DFT results

non-crystalline SiO₂ with 4.1 surface OH groups per square nanometer, reaction O-[C6H15Si]* + HfCl4 → O-HfCl3* + [C6H15Si]Cl at a full inhibitor layer of butyl(dimethylamino)dimethylsilane (bound by SiMe2(nBu)(NMe2) + H* → SiC6H15* + C2H7N; 2.1 per nm²), 1.45 nm² cell, gas at 10 Pa / transition-state theory on r2SCAN+rVV10 (remark: not checked against measurements; one patch of a glass that a learned potential made; the slab has a lower form; with estimated vibrations) / log10 of the forward prefactor in s⁻¹ at 250 °C, with the adsorbed state as the initial state: 13.1 / log k (base 10, k in s⁻¹) for the surface reaction from the adsorbed state at 250 °C: -7.0